{"compound": "TaMo3S8", "space_group": "Imm2, #44", "method": "r2SCAN+D3(BJ)-ATM", "density of electronic states g(E) within roughly 0.4 eV on either side of the Fermi level [states/eV per atom]": 0.248}
{"compound": "silicon", "space_group": "R-3m, #166", "method": "GGA-PBEsol", "density of electronic states g(E) within roughly 0.2 eV on either side of the Fermi level [states/eV per atom]": 0.426}
{"compound": "Nb2Se", "space_group": "P4/nmm, #129", "method": "r2SCAN+rVV10", "density of electronic states g(E) within roughly 0.2 eV on either side of the Fermi level [states/eV per atom]": 0.594}
{"compound": "CoPt7", "space_group": "I4/mmm", "method": "DFT-LDA", "magnetization M [μB per atom]": 0.41}
{"compound": "Cd3SnZnTe5", "space_group": "R3m, #160", "method": "PET-OMat-S (machine-learned potential)", "cell volume per atom [Å3/atom]": 28.6}
{"compound": "Ti2SnPtS8", "space_group": "P2/m, #10", "system": "-1% biaxial strain in the (001) plane", "method": "GFN1-xTB (tight binding)", "remark": "doubtful: it relaxed to a cell whose proportions differ from the given one's by over 8%", "theoretical band gap [eV]": 0.00}
{"compound": "ZrIr7", "space_group": "Fm-3m", "method": "GFN1-xTB (tight binding)", "remark": "without LO-TO splitting", "maximum zone-center phonon frequency (no LO-TO splitting) [cm-1]": 201}
{"compound": "lanthanum lutetium oxide", "space_group": "Imma, #74", "method": "MACE-MPA-0 (machine-learned potential)", "cell volume per atom [Å3/atom]": 14.8}
{"compound": "BaTa7O9", "space_group": "P4/mmm", "method": "OFR2", "density of electronic states g(E) within roughly 0.4 eV on either side of the Fermi level [states/eV per atom]": 0.208}
{"compound": "BaSrY2O5", "space_group": "P-1, #2", "system": "+0.75% biaxial strain in the (001) plane", "method": "GGA-PBEsol", "strain-induced change in total energy [meV per atom]": 0.803, "avg. in-plane stress (+ = tension) [GPa]": 1.123}
{"compound": "VRuCoGa", "space_group": "F-43m", "method": "N12", "density of electronic states g(E) within roughly 0.2 eV on either side of the Fermi level [states/eV per atom]": 0.894, "Fermi velocity averaged over the Fermi surface [10⁵ m/s]": 1.764, "electron spin polarization in an energy window around EF [%]": 84.23, "maximum atom-resolved spin moment [Bohr magnetons]": 0.673}
{"compound": "KCNS", "space_group": "Pbcm, #57", "system": "+1% uniaxial strain along [100]", "method": "HSE06@PBE", "theoretical band gap [eV]": 5.16}
{"compound": "RbKNaAs", "space_group": "P63mc, #186", "method": "SOGGA", "Voigt–Reuss–Hill shear modulus [GPa]": 9.82, "E_VRH [GPa]": 24.45, "elastic stiffness c11 [GPa]": 33.00, "elastic stiffness c12 [GPa]": 10.93, "elastic stiffness c13 [GPa]": 8.86, "elastic stiffness c33 [GPa]": 22.90}
{"compound": "Mg3IrO6", "space_group": "R-3", "system": "+1% biaxial strain in the (0001) plane", "method": "MACE-MPA-0 (machine-learned potential)", "cell volume per atom [Å3/atom]": 11.3}
{"compound": "Ba2CoAgN2", "space_group": "Pmmm, #47", "method": "PBEsol+DMFT", "largest long-lived d-shell local moment in the paramagnetic state [Bohr magnetons]": 1.613, "largest instantaneous d-shell magnetic moment [Bohr magnetons]": 1.907}
{"compound": "C9H3Cl2NO2S", "space_group": "C2/c, #15", "system": "at 4.5 GPa", "method": "DFT-LDA", "hole effective mass mh* harmonically averaged over directions [mₑ]": 3.089}
{"compound": "Rh2Cu2Zn", "space_group": "R-3m, #166", "method": "PET-OMat-S (machine-learned potential)", "cell volume per atom [Å3/atom]": 13.3}
{"compound": "NaTbO2", "space_group": "I41/amd, #141", "method": "r2SCAN meta-GGA", "maximum atom-resolved spin moment [Bohr magnetons]": 5.813}
{"compound": "Ga2BN3", "space_group": "Imm2, #44", "system": "at 10 GPa", "method": "GAM", "cell volume per atom [Å3/atom]": 9.3}
{"compound": "Nb8Ru3Zn", "space_group": "P4/mmm, #123", "method": "MACE-MPA-0 (machine-learned potential)", "compression modulus [GPa]": 193}
{"compound": "RuNi6Pd2", "space_group": "Immm", "method": "GGA-PBEsol", "cell volume per atom [Å3/atom]": 11.8}
{"compound": "InGa2BAs4", "space_group": "P-4m2, #115", "method": "GGA-PBEsol", "lowest optical phonon frequency at Γ (imaginary shown as negative) [cm-1]": 44.70}
{"compound": "SrGeF", "space_group": "R-3m, #166", "method": "MGGAC", "hole effective mass mh* harmonically averaged over directions [mₑ]": 1.014}
{"compound": "VSn2S6", "space_group": "R-3, #148", "system": "on the lattice of NbSn2S6", "method": "r2SCAN+rVV10", "density of electronic states g(E) within roughly 0.2 eV on either side of the Fermi level [states/eV per atom]": 0.385}